DFT results

monoclinic Zn5SeTe4 (010) (Cm, monoclinic), slab thickness = 8.5 Å | HSE | valence band maximum below the vacuum level 5.8 eV
GaAl2N3, slab cut parallel to the (010) plane, around 14 Å thick, {110} surface in the parent cubic setting | HSE | valence band maximum below the vacuum level 6.5 eV
PbFAt, Ge substituting for Pb in a sheet, 1 in 8 | GGA-PBEsol (remark: doubtful) | valence band maximum below the vacuum level 5.7 eV
orthorhombic Ag2SiSe3 (010) (Cmc21, orthorhombic), slab thickness = 10.8 Å | DFT-LDA | valence band maximum below the vacuum level 5.6 eV
In2GaAl2As5 (Imm2), (010) surface, 8.3 Å film | r²SCAN | valence band maximum below the vacuum level 5.3 eV
monoclinic W2Mo3Se10 (Cm, monoclinic), 2D sheet, layer count 1 | rVV10 | valence band maximum below the vacuum level 5.4 eV
hexagonal CuZnAs (11-20) (P63mc, hexagonal), slab thickness = 4.1 Å | r²SCAN | valence band maximum below the vacuum level 5.9 eV
tetragonal Cs2TeCl4I2 (101) (I4/mmm, tetragonal), slab thickness = 12.5 Å | HISS+SOC | valence band maximum below the vacuum level 6.3 eV
trigonal BaSbAsO6 (11-20) (P312, trigonal), slab thickness = 5.1 Å | DFT-LDA | valence band maximum below the vacuum level 7.0 eV
orthorhombic MgZn2S3 (100) (Cmc21, orthorhombic), slab thickness = 5.8 Å | HISS | valence band maximum below the vacuum level 7.6 eV
tetragonal Tl2ZnSnSe4 (100) (I-42m, tetragonal), slab thickness = 8.0 Å | HSE | valence band maximum below the vacuum level 6.4 eV
InGaS3 (Cmc21), sheet, 2 layers | HSE06+D3(BJ) | valence band maximum below the vacuum level 7.4 eV